Relaxed structures from a DFT study of AlH3(N(CH3)3) adsorbed on Al-terminated Al3Ti(110) precovered with 15.0 F per nm²

They can include metastable forms and reference structures, such as a clean host or a free molecule. Learned potentials proposed many of the starting structures, and made any amorphous part.

A slab (Al67C3F21H12NTi18), relaxed in rev-vdW-DF2 with the first 48 atoms held:
122
Lattice="10.842 0 0 -2.7105 12.9145 0 0 0 27.5" pbc="T T F"
Al 1.355 2.152 6
Al 4.066 2.152 6
Al 6.776 2.152 6
Al 9.487 2.152 6
Al -1.355 6.457 6
Al 1.355 6.457 6
Al 4.066 6.457 6
Al 6.776 6.457 6
Al -1.355 10.762 6
Al 1.355 10.762 6
Al 4.066 10.762 6
Al 6.776 10.762 6
Al 0 0 7.355
Ti 2.711 0 7.355
Al 5.421 0 7.355
Ti 8.132 0 7.355
Ti 0 4.305 7.355
Al 2.71 4.305 7.355
Ti 5.421 4.305 7.355
Al 8.132 4.305 7.355
Al 0 8.61 7.355
Ti 2.711 8.61 7.355
Al 5.421 8.61 7.355
Ti 8.131 8.61 7.355
Al 1.355 2.152 8.71
Al 4.066 2.152 8.71
Al 6.776 2.152 8.71
Al 9.487 2.152 8.71
Al -1.355 6.457 8.71
Al 1.355 6.457 8.71
Al 4.066 6.457 8.71
Al 6.776 6.457 8.71
Al -1.355 10.762 8.71
Al 1.355 10.762 8.71
Al 4.066 10.762 8.71
Al 6.776 10.762 8.71
Ti 0 0 10.066
Al 2.711 0 10.066
Ti 5.421 0 10.066
Al 8.132 0 10.066
Al 0 4.305 10.066
Ti 2.71 4.305 10.066
Al 5.421 4.305 10.066
Ti 8.132 4.305 10.066
Ti 0 8.61 10.066
Al 2.711 8.61 10.066
Ti 5.421 8.61 10.066
Al 8.131 8.61 10.066
Al 4.076 2.146 11.38
Al 6.792 2.127 11.412
Al 1.35 6.454 11.401
Al 1.358 10.77 11.41
Al 9.512 2.135 11.459
Al 1.383 2.206 11.457
Al 4.043 6.381 11.506
Al 6.769 6.447 11.54
Al 9.471 6.44 11.512
Al -1.341 10.772 11.461
Al 4.072 10.752 11.488
Al 6.784 10.765 11.551
Ti 5.489 4.202 12.633
Ti 8.163 0 12.69
Al 0.107 0.058 12.689
Ti 2.71 0.068 12.723
Ti 0.011 4.328 12.681
Al 5.325 8.47 12.699
Ti 2.712 8.606 12.736
Ti 8.107 8.624 12.709
Al 5.306 0.031 12.777
Al 8.192 4.103 12.774
Al 0.113 8.62 12.802
Al 2.741 4.236 12.86
F 6.617 0.067 14.03
Al 1.382 6.352 14.141
F -1.198 8.669 14.055
Al 4.176 2.195 14.176
Al 1.257 10.854 14.169
Al 6.763 10.816 14.34
Al 6.462 5.772 14.537
F 7.175 9.07 14.562
F 6.274 12.547 14.581
F 10.48 1.607 14.73
Al -1.17 5.652 14.658
Al 6.567 3.139 14.806
Al 3.692 9.91 14.821
Al 1.551 1.788 14.905
Al 3.746 7.306 14.862
Al -1.081 11.953 14.887
F 8.083 6.503 15.02
F 8.12 2.439 15.443
F 0.039 6.747 15.444
F 5.292 10.509 15.417
F 8.209 11.156 15.425
F 5.537 1.933 15.601
Al 9.845 3.047 15.606
F 2.628 6.124 15.614
F 5.341 6.764 15.556
F 2.593 11.107 15.576
F 3.104 2.374 15.662
F 0.009 10.74 15.653
F 0.805 3.17 15.935
F 6.622 4.538 15.98
F 1.432 0.372 16.145
F 3.702 8.634 16.163
F 9.462 4.673 16.267
H 7.603 0.297 16.59
H 9.776 2.242 17.151
H 7.119 12.53 17.192
C 7.24 0.128 17.609
H 4.114 12.025 17.677
H 6.458 0.86 17.842
H 6.397 11.226 18.187
C 6.76 12.267 18.194
N 8.368 0.275 18.575
Al 9.055 2.17 18.656
H 7.762 3.085 18.744
H 7.586 12.367 18.91
H 10.218 2.115 19.739
C 5.175 12.855 19.941
H 4.8 11.819 19.96
H 7.07 0.623 20.215
H 8.709 0.047 20.658

A slab (Al67C3F21H12NTi18), relaxed in rev-vdW-DF2 with the first 48 atoms held:
122
Lattice="10.842 0 0 -2.7105 12.9145 0 0 0 27.5" pbc="T T F"
Al 1.355 2.152 6
Al 4.066 2.152 6
Al 6.776 2.152 6
Al 9.487 2.152 6
Al -1.355 6.457 6
Al 1.355 6.457 6
Al 4.066 6.457 6
Al 6.776 6.457 6
Al -1.355 10.762 6
Al 1.355 10.762 6
Al 4.066 10.762 6
Al 6.776 10.762 6
Al 0 0 7.355
Ti 2.711 0 7.355
Al 5.421 0 7.355
Ti 8.132 0 7.355
Ti 0 4.305 7.355
Al 2.71 4.305 7.355
Ti 5.421 4.305 7.355
Al 8.132 4.305 7.355
Al 0 8.61 7.355
Ti 2.711 8.61 7.355
Al 5.421 8.61 7.355
Ti 8.131 8.61 7.355
Al 1.355 2.152 8.71
Al 4.066 2.152 8.71
Al 6.776 2.152 8.71
Al 9.487 2.152 8.71
Al -1.355 6.457 8.71
Al 1.355 6.457 8.71
Al 4.066 6.457 8.71
Al 6.776 6.457 8.71
Al -1.355 10.762 8.71
Al 1.355 10.762 8.71
Al 4.066 10.762 8.71
Al 6.776 10.762 8.71
Ti 0 0 10.066
Al 2.711 0 10.066
Ti 5.421 0 10.066
Al 8.132 0 10.066
Al 0 4.305 10.066
Ti 2.71 4.305 10.066
Al 5.421 4.305 10.066
Ti 8.132 4.305 10.066
Ti 0 8.61 10.066
Al 2.711 8.61 10.066
Ti 5.421 8.61 10.066
Al 8.131 8.61 10.066
Al 6.798 2.185 11.387
Al 9.479 2.169 11.418
Al 1.362 6.448 11.376
Al 6.786 6.456 11.4
Al 6.774 10.759 11.385
Al 4.081 2.143 11.491
Al 1.375 2.162 11.471
Al 4.056 6.431 11.461
Al -1.326 6.453 11.465
Al 1.328 10.757 11.529
Al 4.058 10.76 11.467
Al -1.362 10.799 11.569
Ti 2.656 0.066 12.721
Al 5.536 0.076 12.719
Al 10.744 0.108 12.714
Ti 5.419 4.329 12.748
Al 0.007 8.533 12.698
Al 5.582 8.569 12.724
Ti 8.189 8.585 12.722
Ti 5.427 12.911 12.717
Ti 0.068 4.215 12.752
Al 2.746 4.269 12.781
Al 8.036 4.37 12.77
Ti 2.678 8.627 12.777
F 9.359 4.361 14.032
Al 1.391 6.372 14.003
F 4.301 8.501 13.998
Al 6.825 2.245 14.091
Al 6.862 10.672 14.062
Al 6.858 6.517 14.192
F 1.466 12.642 14.196
Al 1.655 10.71 14.349
F 1.754 0.411 14.72
Al -1.49 9.939 14.683
Al 4.353 5.736 14.785
Al -1.512 7.312 14.807
Al 4.442 3.133 14.894
F 0.636 3.193 14.907
F 2.073 9.086 14.887
Al 4.545 11.816 14.918
Al 8.988 0.918 14.976
F 0.05 6.487 15.292
F 2.754 6.454 15.283
F 0.072 10.759 15.259
F 8.143 2.434 15.476
F 5.587 10.409 15.45
F 8.217 11.065 15.529
Al 1.286 1.804 15.637
F 5.59 1.94 15.599
F 8.148 6.248 15.641
F 5.562 6.804 15.587
F 2.961 11.296 15.604
F 3.001 2.342 15.67
F 10.459 1.128 16.017
F -1.278 8.668 16.064
F 4.276 4.479 16.164
F 5.313 12.834 16.286
H -0.751 11.962 17.127
H 1.481 1.666 17.318
H 7.734 12.261 17.621
H -0.693 10.573 18.243
C -0.568 11.665 18.165
H 0.456 11.942 18.45
C 7.911 11.99 18.666
H 7.772 10.902 18.775
Al 1.481 1.431 18.986
N -1.539 12.36 19.056
H 7.2 12.523 19.309
H 2.976 1.623 19.479
H 0.19 2.107 19.61
C -1.301 11.945 20.465
H -1.448 10.858 20.561
H -0.274 12.202 20.754
H -2.009 12.464 21.124

A slab (Al67C3F21H12NTi18), relaxed in rev-vdW-DF2 with the first 48 atoms held:
122
Lattice="10.842 0 0 -2.7105 12.9145 0 0 0 27.5" pbc="T T F"
Al 1.355 2.152 6
Al 4.066 2.152 6
Al 6.776 2.152 6
Al 9.487 2.152 6
Al -1.355 6.457 6
Al 1.355 6.457 6
Al 4.066 6.457 6
Al 6.776 6.457 6
Al -1.355 10.762 6
Al 1.355 10.762 6
Al 4.066 10.762 6
Al 6.776 10.762 6
Al 0 0 7.355
Ti 2.711 0 7.355
Al 5.421 0 7.355
Ti 8.132 0 7.355
Ti 0 4.305 7.355
Al 2.71 4.305 7.355
Ti 5.421 4.305 7.355
Al 8.132 4.305 7.355
Al 0 8.61 7.355
Ti 2.711 8.61 7.355
Al 5.421 8.61 7.355
Ti 8.131 8.61 7.355
Al 1.355 2.152 8.71
Al 4.066 2.152 8.71
Al 6.776 2.152 8.71
Al 9.487 2.152 8.71
Al -1.355 6.457 8.71
Al 1.355 6.457 8.71
Al 4.066 6.457 8.71
Al 6.776 6.457 8.71
Al -1.355 10.762 8.71
Al 1.355 10.762 8.71
Al 4.066 10.762 8.71
Al 6.776 10.762 8.71
Ti 0 0 10.066
Al 2.711 0 10.066
Ti 5.421 0 10.066
Al 8.132 0 10.066
Al 0 4.305 10.066
Ti 2.71 4.305 10.066
Al 5.421 4.305 10.066
Ti 8.132 4.305 10.066
Ti 0 8.61 10.066
Al 2.711 8.61 10.066
Ti 5.421 8.61 10.066
Al 8.131 8.61 10.066
Al 1.35 6.448 11.341
Al 4.104 2.162 11.427
Al 6.823 2.159 11.404
Al 9.525 2.175 11.437
Al 6.733 6.425 11.409
Al 9.457 6.456 11.39
Al 1.299 10.753 11.441
Al 6.743 10.768 11.401
Al 1.388 2.169 11.459
Al 4.01 6.439 11.514
Al 4.009 10.849 11.492
Al -1.415 10.796 11.568
Ti 8.188 0.052 12.657
Al 8.144 4.441 12.696
Ti 2.582 8.642 12.723
Ti 2.8 0 12.777
Al 2.694 4.225 12.796
Ti -0.019 4.329 12.76
Ti 5.375 4.284 12.755
Al -0.124 8.41 12.767
Ti 8.043 8.578 12.759
Al 5.437 8.698 12.765
Al 5.54 0.204 12.862
Al 0.06 0.262 12.928
H -1.522 9.768 13.257
Al 1.288 6.328 13.944
F 4.142 8.761 14.046
Al 6.692 6.601 14.123
Al 6.894 10.836 14.102
Al 9.471 6.368 14.259
F 3.108 1.244 14.474
F 6.306 3.427 14.483
F 1.689 9.484 14.476
Al 1.569 11.255 14.489
F 8.48 2.096 14.589
F -0.128 3.205 14.691
Al 4.177 5.705 14.746
Al 4.561 11.941 14.87
Al 3.683 2.88 15.011
Al -1.002 11.624 15.089
Al 0.867 1.564 15.168
Al 6.731 1.867 15.23
F 2.64 6.545 15.249
F 7.86 5.832 15.312
Al 8.771 8.689 15.342
F 3.079 11.233 15.543
F 8.047 11.34 15.501
F 5.391 6.761 15.578
H -0.914 9.885 15.563
F 5.623 10.667 15.569
H -1.006 7.331 15.711
F 5.019 1.966 15.918
F 2.059 2.746 15.921
Al 9.3 3.066 15.921
F 4.045 4.399 16.038
F 0.633 11.467 16.054
F 1.466 0.189 16.197
F 7.192 0.352 16.157
F 10.325 1.718 16.47
F 7.634 2.809 16.606
F 9.714 4.436 16.782
H 6.237 9.079 17.306
H 7.136 6.846 17.412
N 8.305 8.623 17.424
H 8.89 6.576 17.601
H 7.297 10.493 17.555
H -0.453 8.543 17.828
C 7.131 9.445 17.824
C 8.052 7.224 17.878
H -1.164 10.18 17.909
C -1.332 9.122 18.141
H 6.984 9.364 18.914
H 7.928 7.226 18.974
H -1.48 9.007 19.228

A slab (Al67C3F21H12NTi18), relaxed in rev-vdW-DF2 with the first 48 atoms held:
122
Lattice="10.842 0 0 -2.7105 12.9145 0 0 0 27.5" pbc="T T F"
Al 1.355 2.152 6
Al 4.066 2.152 6
Al 6.776 2.152 6
Al 9.487 2.152 6
Al -1.355 6.457 6
Al 1.355 6.457 6
Al 4.066 6.457 6
Al 6.776 6.457 6
Al -1.355 10.762 6
Al 1.355 10.762 6
Al 4.066 10.762 6
Al 6.776 10.762 6
Al 0 0 7.355
Ti 2.711 0 7.355
Al 5.421 0 7.355
Ti 8.132 0 7.355
Ti 0 4.305 7.355
Al 2.71 4.305 7.355
Ti 5.421 4.305 7.355
Al 8.132 4.305 7.355
Al 0 8.61 7.355
Ti 2.711 8.61 7.355
Al 5.421 8.61 7.355
Ti 8.131 8.61 7.355
Al 1.355 2.152 8.71
Al 4.066 2.152 8.71
Al 6.776 2.152 8.71
Al 9.487 2.152 8.71
Al -1.355 6.457 8.71
Al 1.355 6.457 8.71
Al 4.066 6.457 8.71
Al 6.776 6.457 8.71
Al -1.355 10.762 8.71
Al 1.355 10.762 8.71
Al 4.066 10.762 8.71
Al 6.776 10.762 8.71
Ti 0 0 10.066
Al 2.711 0 10.066
Ti 5.421 0 10.066
Al 8.132 0 10.066
Al 0 4.305 10.066
Ti 2.71 4.305 10.066
Al 5.421 4.305 10.066
Ti 8.132 4.305 10.066
Ti 0 8.61 10.066
Al 2.711 8.61 10.066
Ti 5.421 8.61 10.066
Al 8.131 8.61 10.066
Al 4.076 2.146 11.38
Al 6.792 2.127 11.413
Al 1.35 6.454 11.401
Al 1.358 10.77 11.41
Al 9.511 2.135 11.459
Al 1.382 2.206 11.457
Al 4.043 6.381 11.505
Al 6.769 6.447 11.54
Al 9.472 6.44 11.512
Al -1.341 10.772 11.46
Al 4.071 10.752 11.489
Al 6.783 10.765 11.552
Ti 5.488 4.203 12.632
Ti 8.163 0.001 12.691
Al 0.106 0.055 12.688
Ti 2.71 0.068 12.724
Ti 0.011 4.328 12.681
Al 5.325 8.469 12.699
Ti 2.712 8.605 12.735
Ti 8.107 8.625 12.709
Al 5.306 0.03 12.777
Al 8.192 4.104 12.773
Al 0.113 8.619 12.802
Al 2.741 4.236 12.86
F 6.615 0.067 14.03
Al 1.381 6.352 14.141
F -1.197 8.669 14.055
Al 4.175 2.196 14.175
Al 1.255 10.854 14.169
Al 6.763 10.819 14.341
Al 6.462 5.773 14.537
F 7.177 9.073 14.562
F 6.272 12.548 14.583
F 10.48 1.611 14.726
Al -1.17 5.648 14.66
Al 6.568 3.14 14.803
Al 3.692 9.909 14.819
Al 1.551 1.79 14.906
Al 3.745 7.305 14.862
Al -1.083 11.955 14.889
F 8.084 6.501 15.022
F 8.119 2.44 15.444
F 0.038 6.745 15.446
F 5.291 10.508 15.416
F 8.206 11.159 15.429
F 5.536 1.935 15.598
Al 9.844 3.044 15.613
F 2.628 6.124 15.614
F 5.341 6.764 15.556
F 2.592 11.106 15.575
F 3.103 2.377 15.662
F 0.008 10.742 15.654
F 0.804 3.166 15.943
F 6.621 4.538 15.979
F 1.43 0.374 16.145
F 3.701 8.634 16.162
F 9.462 4.669 16.271
H 7.625 0.279 16.57
H 9.773 2.229 17.155
H 7.124 12.492 17.244
C 7.234 0.126 17.581
H 4.092 12.03 17.648
H 6.456 0.871 17.786
H 6.346 11.206 18.22
C 6.726 12.241 18.234
N 8.337 0.269 18.574
Al 9.044 2.156 18.657
H 7.761 3.084 18.739
H 7.528 12.33 18.978
H 10.201 2.088 19.745
C 5.102 12.871 19.929
H 4.716 11.839 19.951
H 6.996 0.65 20.171
H 8.616 0.064 20.669

A slab (Al67C3F21H12NTi18), relaxed in rev-vdW-DF2 with the first 48 atoms held:
122
Lattice="10.842 0 0 -2.7105 12.9145 0 0 0 27.5" pbc="T T F"
Al 1.355 2.152 6
Al 4.066 2.152 6
Al 6.776 2.152 6
Al 9.487 2.152 6
Al -1.355 6.457 6
Al 1.355 6.457 6
Al 4.066 6.457 6
Al 6.776 6.457 6
Al -1.355 10.762 6
Al 1.355 10.762 6
Al 4.066 10.762 6
Al 6.776 10.762 6
Al 0 0 7.355
Ti 2.711 0 7.355
Al 5.421 0 7.355
Ti 8.132 0 7.355
Ti 0 4.305 7.355
Al 2.71 4.305 7.355
Ti 5.421 4.305 7.355
Al 8.132 4.305 7.355
Al 0 8.61 7.355
Ti 2.711 8.61 7.355
Al 5.421 8.61 7.355
Ti 8.131 8.61 7.355
Al 1.355 2.152 8.71
Al 4.066 2.152 8.71
Al 6.776 2.152 8.71
Al 9.487 2.152 8.71
Al -1.355 6.457 8.71
Al 1.355 6.457 8.71
Al 4.066 6.457 8.71
Al 6.776 6.457 8.71
Al -1.355 10.762 8.71
Al 1.355 10.762 8.71
Al 4.066 10.762 8.71
Al 6.776 10.762 8.71
Ti 0 0 10.066
Al 2.711 0 10.066
Ti 5.421 0 10.066
Al 8.132 0 10.066
Al 0 4.305 10.066
Ti 2.71 4.305 10.066
Al 5.421 4.305 10.066
Ti 8.132 4.305 10.066
Ti 0 8.61 10.066
Al 2.711 8.61 10.066
Ti 5.421 8.61 10.066
Al 8.131 8.61 10.066
Al 1.361 6.431 11.348
Al 1.378 2.136 11.445
Al 4.082 2.159 11.406
Al 6.818 2.151 11.37
Al 9.529 2.154 11.402
Al 4.028 6.401 11.448
Al 6.753 10.79 11.396
Al 6.748 6.439 11.452
Al 9.464 6.474 11.512
Al -1.367 10.803 11.506
Al 1.31 10.756 11.478
Al 4.002 10.82 11.528
Ti 8.124 0.049 12.715
Ti 2.746 0.106 12.718
Ti 0.007 4.298 12.729
Ti 5.399 4.255 12.734
Al 8.198 4.342 12.714
Al -0.028 8.462 12.742
Al 5.491 8.687 12.712
Al 5.482 0.214 12.785
Al 2.718 4.175 12.79
Ti 2.622 8.589 12.751
Ti 8.077 8.7 12.901
Al -2.669 12.852 12.87
Al 1.286 6.316 13.939
F 4.26 8.295 13.967
H -1.278 8.92 13.973
Al 6.787 6.595 14.131
Al 1.596 10.892 14.11
Al 6.589 10.838 14.154
F 8.568 1.698 14.395
F 0.122 2.865 14.416
F 6.444 3.368 14.384
F 3.097 0.948 14.612
Al 4.189 5.639 14.725
Al 9.613 5.805 14.736
F 2.169 9.308 14.681
Al 4.28 11.907 14.88
Al 3.685 2.756 14.963
Al -1.681 11.129 15.044
Al 1.07 1.237 15.118
Al 6.778 1.772 15.103
F 0.137 10.918 15.151
F 2.652 6.447 15.257
F 7.833 5.673 15.372
Al 9.459 2.905 15.459
Al 8.493 8.426 15.545
F 5.093 10.483 15.54
F 2.623 11.567 15.498
F 5.441 6.618 15.583
F 5.086 1.937 15.832
H -1.09 7.207 15.836
F 7.455 11.327 15.769
F 2.119 2.51 15.957
F 4.032 4.295 15.987
F -1.337 12.671 16.116
F 7.136 0.317 16.16
F 9.882 4.449 16.203
H -1.547 9.799 16.176
F 10.432 1.633 16.283
F 7.87 2.76 16.325
H 5.767 8.482 17.109
H 6.836 6.308 17.421
H 6.667 9.972 17.511
N 7.821 8.19 17.572
C 6.533 8.915 17.763
H 8.568 6.217 17.85
C 7.636 6.775 18
H -1.026 8.307 18.294
H -1.906 9.864 18.273
C 8.845 8.79 18.47
H 6.215 8.825 18.815
H 7.369 6.759 19.07
H 8.545 8.634 19.519

A slab (Al67C3F21H12NTi18), relaxed in rev-vdW-DF2 with the first 48 atoms held:
122
Lattice="10.842 0 0 -2.7105 12.9145 0 0 0 27.5" pbc="T T F"
Al 1.355 2.152 6
Al 4.066 2.152 6
Al 6.776 2.152 6
Al 9.487 2.152 6
Al -1.355 6.457 6
Al 1.355 6.457 6
Al 4.066 6.457 6
Al 6.776 6.457 6
Al -1.355 10.762 6
Al 1.355 10.762 6
Al 4.066 10.762 6
Al 6.776 10.762 6
Al 0 0 7.355
Ti 2.711 0 7.355
Al 5.421 0 7.355
Ti 8.132 0 7.355
Ti 0 4.305 7.355
Al 2.71 4.305 7.355
Ti 5.421 4.305 7.355
Al 8.132 4.305 7.355
Al 0 8.61 7.355
Ti 2.711 8.61 7.355
Al 5.421 8.61 7.355
Ti 8.131 8.61 7.355
Al 1.355 2.152 8.71
Al 4.066 2.152 8.71
Al 6.776 2.152 8.71
Al 9.487 2.152 8.71
Al -1.355 6.457 8.71
Al 1.355 6.457 8.71
Al 4.066 6.457 8.71
Al 6.776 6.457 8.71
Al -1.355 10.762 8.71
Al 1.355 10.762 8.71
Al 4.066 10.762 8.71
Al 6.776 10.762 8.71
Ti 0 0 10.066
Al 2.711 0 10.066
Ti 5.421 0 10.066
Al 8.132 0 10.066
Al 0 4.305 10.066
Ti 2.71 4.305 10.066
Al 5.421 4.305 10.066
Ti 8.132 4.305 10.066
Ti 0 8.61 10.066
Al 2.711 8.61 10.066
Ti 5.421 8.61 10.066
Al 8.131 8.61 10.066
Al 6.797 2.136 11.443
Al 4.079 2.152 11.384
Al 1.346 6.471 11.382
Al 9.466 6.455 11.441
Al 1.345 10.773 11.403
Al 1.413 2.223 11.461
Al 9.507 2.152 11.53
Al 4.052 6.419 11.485
Al 6.762 6.469 11.537
Al -1.362 10.786 11.512
Al 4.062 10.752 11.462
Al 6.774 10.759 11.55
Ti 5.467 4.24 12.63
Ti 2.712 0.014 12.7
Al 8.149 4.254 12.745
Ti 0.003 4.371 12.699
Al 5.319 8.533 12.698
Ti 2.695 8.616 12.737
Ti 8.092 8.619 12.715
Ti 5.451 12.904 12.675
Al 5.305 0.015 12.785
Al 0.126 0.236 12.751
Al 2.777 4.397 12.816
Al 0.09 8.621 12.796
F 6.624 0.009 14.027
Al 3.948 2.131 14.096
Al 1.344 6.445 14.132
F -1.217 8.471 14.059
Al 1.299 10.808 14.163
Al 6.779 10.698 14.348
F 6.37 12.461 14.475
Al 6.447 5.644 14.642
F 7.192 8.953 14.612
Al 9.547 2.808 14.691
Al 6.407 3.007 14.746
F 0.64 3.184 14.663
Al -1.177 5.636 14.75
Al 3.787 7.241 14.798
Al 3.701 9.872 14.862
Al -1.05 11.847 14.852
F 8.059 6.343 15.243
F 7.932 2.208 15.292
F 5.308 10.482 15.419
F 8.237 11.067 15.379
Al 1.284 1.679 15.519
F 5.293 1.865 15.521
F 2.902 2.438 15.613
F 2.614 6.13 15.607
F 0.012 6.628 15.642
F 5.325 6.669 15.621
F 0.026 10.58 15.572
F 2.592 11.061 15.597
F 10.292 1.482 15.695
F 9.531 4.206 15.945
F 6.531 4.341 16.025
F 3.726 8.561 16.142
F 1.599 0.075 16.312
H 3.401 4.246 17.035
H 1.096 2.446 17.116
H 1.141 5.086 17.375
C 3.621 4.359 18.101
H 4.066 5.352 18.272
H 4.326 3.577 18.411
C 1.374 5.247 18.432
H 1.79 6.26 18.551
Al 1.56 2.381 18.712
N 2.36 4.228 18.886
H 2.775 1.392 18.97
H 0.456 5.149 19.027
H 0.247 2.446 19.61
C 2.661 4.434 20.326
H 3.088 5.439 20.479
H 3.385 3.679 20.659
H 1.737 4.337 20.91

A slab (Al67C3F21H12NTi18), relaxed in rev-vdW-DF2 with the first 48 atoms held:
122
Lattice="10.842 0 0 -2.7105 12.9145 0 0 0 27.5" pbc="T T F"
Al 1.355 2.152 6
Al 4.066 2.152 6
Al 6.776 2.152 6
Al 9.487 2.152 6
Al -1.355 6.457 6
Al 1.355 6.457 6
Al 4.066 6.457 6
Al 6.776 6.457 6
Al -1.355 10.762 6
Al 1.355 10.762 6
Al 4.066 10.762 6
Al 6.776 10.762 6
Al 0 0 7.355
Ti 2.711 0 7.355
Al 5.421 0 7.355
Ti 8.132 0 7.355
Ti 0 4.305 7.355
Al 2.71 4.305 7.355
Ti 5.421 4.305 7.355
Al 8.132 4.305 7.355
Al 0 8.61 7.355
Ti 2.711 8.61 7.355
Al 5.421 8.61 7.355
Ti 8.131 8.61 7.355
Al 1.355 2.152 8.71
Al 4.066 2.152 8.71
Al 6.776 2.152 8.71
Al 9.487 2.152 8.71
Al -1.355 6.457 8.71
Al 1.355 6.457 8.71
Al 4.066 6.457 8.71
Al 6.776 6.457 8.71
Al -1.355 10.762 8.71
Al 1.355 10.762 8.71
Al 4.066 10.762 8.71
Al 6.776 10.762 8.71
Ti 0 0 10.066
Al 2.711 0 10.066
Ti 5.421 0 10.066
Al 8.132 0 10.066
Al 0 4.305 10.066
Ti 2.71 4.305 10.066
Al 5.421 4.305 10.066
Ti 8.132 4.305 10.066
Ti 0 8.61 10.066
Al 2.711 8.61 10.066
Ti 5.421 8.61 10.066
Al 8.131 8.61 10.066
Al 6.797 2.184 11.382
Al 9.477 2.172 11.415
Al 1.36 6.451 11.377
Al 6.787 6.459 11.4
Al 6.772 10.759 11.394
Al 4.08 2.142 11.496
Al 1.376 2.162 11.469
Al 4.056 6.434 11.457
Al -1.326 6.454 11.467
Al 1.328 10.757 11.528
Al 4.058 10.76 11.47
Al -1.364 10.797 11.567
Ti 8.134 0.004 12.722
Ti 2.655 0.06 12.715
Al 5.53 0.078 12.721
Al 10.736 0.118 12.713
Ti 5.422 4.334 12.737
Al 0.002 8.541 12.704
Al 5.582 8.57 12.73
Ti 8.189 8.586 12.726
Ti 0.066 4.211 12.751
Al 2.741 4.279 12.769
Al 8.038 4.373 12.766
Ti 2.674 8.624 12.778
F 9.357 4.355 14.033
Al 1.39 6.368 14.004
F 4.295 8.488 13.998
Al 6.838 2.249 14.082
Al 6.868 10.675 14.078
Al 6.848 6.513 14.193
F 1.436 12.629 14.212
Al 1.616 10.69 14.348
F 1.702 0.368 14.693
Al -1.496 9.925 14.736
Al 4.429 3.112 14.822
Al 4.347 5.713 14.787
Al -1.515 7.295 14.805
F 0.617 3.155 14.896
F 2.062 9.073 14.888
Al 4.525 11.795 14.894
Al 8.966 0.894 15.012
F 2.752 6.436 15.289
F 0.047 6.469 15.288
F 0.059 10.751 15.306
F 5.562 10.395 15.431
F 8.128 2.422 15.5
F 8.174 11.051 15.518
Al 1.256 1.759 15.621
F 5.568 1.947 15.602
F 2.99 2.291 15.584
F 8.14 6.229 15.632
F 5.552 6.774 15.6
F 2.944 11.276 15.589
F 10.436 1.11 16.056
F 4.247 4.426 16.148
F -1.285 8.636 16.071
F 5.237 12.822 16.287
H 4.059 0.37 16.807
H 1.544 1.696 17.292
H 1.107 11.775 17.744
C 1.531 12.787 17.766
H 2.619 12.734 17.928
H 3.969 2.541 17.959
H -1.526 12.118 18.283
Al 1.607 0.684 18.648
N 3.603 0.651 18.867
C 4.172 2.028 18.906
H 5.262 1.977 19.055
H 3.71 2.587 19.729
H 1.056 1.565 19.848
H 0.744 11.869 20.133
C 1.165 12.882 20.161
H 2.252 12.816 20.324
H 3.416 0.535 20.98
